At the r2SCAN ΔSCF on r2SCAN+rVV10 geometries level, a surface Zr atom (bonded to 6 O, and to O of the adsorbate; 1.3 Å below the adsorbate-free surface's top heavy atom; one of 2 alike) beside reacted acetylacetone (enol) (split into C5H7O2 (on Zr) and H (on O)) on bare m-ZrO2(-111) surface (surface coverage 0.75 nm⁻²) (remark: its lab check passed, but had no case like this; other products may be lower; less sure for a transition metal in a compound) shows a zirconium 3d5/2 core-electron binding energy shift (ΔCEBE) from the same level in the substrate of 0.09 eV, a Zr 3d5/2 CLS in the initial-state approximation, relative to the substrate peak of 0.04 eV and a final-state component of the Zr 3d5/2 CLS (referenced to the substrate line) of 0.05 eV.